{"compound": "gaseous Ge(SiH3)2", "system": "name: bis(silyl)germanium", "method": "binary-encounter-Bethe (BEB) theory on G0W0 levels//ωB97X-D3(BJ)", "remark": "not checked against measurements", "total cross section for ionization by electron impact at 10 eV [Å²]": 0.528, "total cross section for ionization by electron impact at 12 eV [Å²]": 1.59, "total cross section for ionization by electron impact at 15 eV [Å²]": 3.99, "total cross section for ionization by electron impact at 20 eV [Å²]": 7.75, "total cross section for ionization by electron impact at 30 eV [Å²]": 12.1, "total cross section for ionization by electron impact at 50 eV [Å²]": 14.2}
{"compound": "gaseous Zn(vinyl)2", "system": "name: divinylzinc", "method": "binary-encounter-Bethe (BEB) theory on Hartree-Fock orbitals with an ωB97M-V threshold", "remark": "not checked against measurements", "total cross section for ionization by electron impact at 10 eV [Å²]": 0.0793}